First-principles data

Within DFT (PBEsol), the (010) surface of Sc6Au5Ag (space group Cmmm) (21.5 Å film) is found to have an electron work function of 3.70 eV.
Within MS1, a (101) film of Sr2BiF2 (about 8 Å thick (on the ordered crystal's own axes), with Cl for the outermost F) is found to have an electron work function of 2.72 eV.